CuKS3U (space group Cmcm) / GGA-PBEsol / first-shell Cu bond distance (max.): 2.344 Å
Ag2CuS2 (space group P2_1/c), at 8 GPa / GGA-PBEsol / first-shell Cu bond distance (max.): 2.325 Å / change in cell volume: -10.57 %
Cu3Ti2 (space group Cmcm) / r²SCAN / first-shell Cu bond distance (max.): 2.835 Å
Ca2Cu3Ge2P2Pd (space group C2), +0.8% (001) biaxial strain / r²SCAN / first-shell Cu bond distance (max.): 2.473 Å / relative change in the (001) interplanar spacing: -0.755 %
Au3CuRe (space group C2/c), -2% (100) biaxial strain / GGA-PBEsol / first-shell Cu bond distance (max.): 3.051 Å / relative change in the (100) interplanar spacing: 2.180 %
CuS4W (space group P2/c), at 6 GPa / r²SCAN / first-shell Cu bond distance (max.): 2.447 Å / change in cell volume: -8.277 %
CuPd5 (space group Cmmm), +1.5% (001) biaxial strain / r²SCAN / first-shell Cu bond distance (max.): 2.749 Å / relative change in the (001) interplanar spacing: -2.196 %
Al7CoCu6 (space group P2/m), -0.75% (001) biaxial strain / r²SCAN / first-shell Cu bond distance (max.): 3.057 Å / relative change in the (001) interplanar spacing: 0.964 %
AgCu6Ni (space group P2/m), at 5 GPa / r²SCAN / first-shell Cu bond distance (max.): 2.648 Å / change in cell volume: -2.895 %
CuInTe2 (space group Pmn21), +1.5% biaxial strain in the (001) plane / r²SCAN / first-shell Cu bond distance (max.): 2.657 Å / relative change in the (001) interplanar spacing: -1.840 %
Cu3In2Sb3Sn (space group Cm) / r²SCAN / first-shell Cu bond distance (max.): 3.002 Å
Cu2GeS3TeZn (space group P1), at 6 GPa / HSE06 / first-shell Cu bond distance (max.): 2.544 Å / change in cell volume: -7.509 %
CoCuFeNi (space group Pmm2), +3% (001) biaxial strain / GGA-PBEsol / first-shell Cu bond distance (max.): 2.542 Å / relative change in the (001) interplanar spacing: -2.203 %
CuInO (space group P2_1/m), at 4.5 GPa / r²SCAN / first-shell Cu bond distance (max.): 1.879 Å / change in cell volume: -8.062 %
Zr3Ir2Cu (space group Cmmm), -1.5% uniaxial strain along [001] / r²SCAN / first-shell Cu bond distance (max.): 2.833 Å / average lateral strain: 0.594 %
Cu2PbS2Te (space group Imm2), at 1 GPa / GGA-PBEsol / first-shell Cu bond distance (max.): 2.213 Å / change in cell volume: -1.551 %
Cu2Fe3Ir3 (space group Cmmm) / GGA-PBEsol / first-shell Cu bond distance (max.): 2.646 Å
Cu2GeSe3 (space group Cmc2_1), -1.5% (010) biaxial strain / HSE06 / first-shell Cu bond distance (max.): 2.434 Å / relative change in the (010) interplanar spacing: 1.225 %
Cu2HgO4Si (space group Pmn2_1), -2.25% strain applied along the [010] axis / r²SCAN / first-shell Cu bond distance (max.): 2.185 Å / average lateral strain: 0.618 %
Cu2La2O5 (space group Pbam), +1.2% (001) biaxial strain / r²SCAN / first-shell Cu bond distance (max.): 1.961 Å / relative change in the (001) interplanar spacing: -0.770 %
ε-Cu3Sn (space group Pmmn), -2.4% strain applied along the [010] axis / r²SCAN / first-shell Cu bond distance (max.): 2.984 Å / average lateral strain: 0.907 %
AlCuSSe (space group I2_12_12_1), +1% (010) biaxial strain / HSE06 / first-shell Cu bond distance (max.): 2.458 Å
Ag8Cu (space group C2/m), +3% biaxial strain in the (100) plane / r²SCAN / first-shell Cu bond distance (max.): 3.096 Å / relative change in the (100) interplanar spacing: -2.599 %
In2Cu2Hf2Se5S (space group Pm), -3% uniaxial strain along [100] / r²SCAN / first-shell Cu bond distance (max.): 2.697 Å / average lateral strain: 1.156 %
Ag9Cu (space group C2/m), at 4 GPa / r²SCAN / first-shell Cu bond distance (max.): 2.882 Å / change in cell volume: -3.342 %
CuNaSe (space group Cmme), +1% (001) biaxial strain / GGA-PBEsol / first-shell Cu bond distance (max.): 2.252 Å / relative change in the (001) interplanar spacing: -2.147 %
Rh3PtCu4 (space group P2/m), at 4 GPa / r²SCAN / first-shell Cu bond distance (max.): 2.683 Å / change in cell volume: -1.783 %
Ba2CuO3 (space group Immm), -0.8% (001) biaxial strain / r²SCAN / first-shell Cu bond distance (max.): 2.042 Å / relative change in the (001) interplanar spacing: 0.640 %
Cu9NiPt2 (space group Cmmm) / r²SCAN / first-shell Cu bond distance (max.): 2.658 Å
Cu3O5Sr2 (space group Cmmm), -0.8% strain applied along the [100] axis / r²SCAN / first-shell Cu bond distance (max.): 1.978 Å / average lateral strain: 0.263 %
CuGa2Zn (space group Cmcm) / r²SCAN / first-shell Cu bond distance (max.): 2.661 Å